First-principles data

NiMnSc2O6 [P21/c] by r2SCAN+U => largest atomic magnetic moment 2.65 μ_B, magnetisation μ0M 0.59 T, energy advantage of parallel spin alignment over the best alternative arrangement 1 meV per magnetic atom
InNaO2 [R-3m], neutral O vacancy by r2SCAN with the RPA's correction => V_O formation energy (RPA-corrected) 4.89 eV
Cr5Se8 [C2/m] by r2SCAN+rVV10 => largest atomic magnetic moment 2.98 μ_B, magnetisation μ0M 0.63 T, abs((N_↑ − N_↓)/(N_↑ + N_↓)) at EF 84 %, energy advantage of parallel spin alignment over the best alternative arrangement 10 meV per magnetic atom
Al2Mo [Cmcm], (010) slab by RPBE => RPBE ΔE_ads(*H) -0.08 eV, E_ads of OH (RPBE) -0.107 eV, RPBE adsorption energy of H relative to that of OH 0.03 eV
NbHfC2 [R-3m] by DFT (r2SCAN) => volumetric mass density 10.38 g/cc, formation energy with respect to competing phases -5 meV/atom, atomization energy per atom 7.90 eV atom⁻¹, N(EF) 0.31 per eV per atom
RuMgLaBaO6 [I-4], (110) slab by DFT (r2SCAN) (remark: may be polar) => surface formation energy 1.30 J/m^2
AlCo2Tb2 [Immm] by DFT (r2SCAN) => G-modulus 29 GPa, elastic modulus 79 GPa
MgCaSi [Pnma], (210) slab by r2SCAN+rVV10 => surface formation energy 1.05 J/m^2